Calculated properties

formula, case, theory, remark, standard potential E° vs. SHE [V]
one-electron reduction of aqueous [MoO2F(OH)(H2O)2] to [MoOF(OH)3(H2O)]⁻, -, PBE0-D3(BJ)/SMD//B3LYP-D4 with 12 explicit outer waters, the method's mean absolute error on like measurements is 0.19 V, -0.07
aqueous reduction reaction [Cu(C6H8N3O2)(H2O)4]⁺ + e⁻ ⟶ [Cu(C6H8N3O2)(H2O)] + 3 H2O, "ligand, in any protonation state: L-histidinate", r2SCAN-D4/SMD//B3LYP-D4 with 12 explicit outer waters, the method's mean absolute error on like measurements is 0.30 V, -0.26
"0/−1 couple [WO2F(OH)(H2O)2]/[WOF(OH)3]⁻ in water, with H2O released", -, PBE0-D3(BJ)/SMD//B3LYP-D4 with no outer waters and a literature proton hydration energy, the same calculation in ωB97M-V/SMD missed its lab check; the method's mean absolute error on like measurements is 0.38 V, -0.61
the aqueous half-reaction [CuF3(H2O)3] + e⁻ ⇌ [CuF3(H2O)3]⁻, -, r2SCAN-D4/SMD//B3LYP-D4 with 12 explicit outer waters, the method's mean absolute error on like measurements is 0.30 V, 1.94
"0/−1 couple [CeF4(H2O)4]/[CeF4(H2O)3]⁻ in water, with H2O released", -, r2SCAN-D4/SMD//B3LYP-D4 with 12 explicit outer waters, "the method's mean absolute error on like measurements is 0.30 V; Ce's f orbital was held fixed, which can move it by several kJ/mol", 0.08
aqueous half-reaction [TiOF2(OH)2]²⁻ + H2O + H⁺ + e⁻ ⇌ [TiF2(OH)3(H2O)]²⁻, -, PBE0-D3(BJ)/SMD//B3LYP-D4 with no outer waters, the same calculation in ωB97M-V/SMD missed its lab check; the method's mean absolute error on like measurements is 0.38 V, -1.01
aqueous half-reaction [Cu(C2H3O2)3(H2O)2]⁻ + e⁻ ⇌ [Cu(C2H3O2)3]²⁻ + 2 H2O, "ligand, in any protonation state: acetate", ωB97M-V/SMD//B3LYP-D4 with 12 explicit outer waters, the method's mean absolute error on like measurements is 0.19 V, -0.05
reduction [TiOCl3(H2O)2]⁻ + e⁻ → [TiCl3(OH)2(H2O)]²⁻ in water, -, r2SCAN-D4/SMD//B3LYP-D4 with 12 explicit outer waters, the method's mean absolute error on like measurements is 0.30 V, -0.73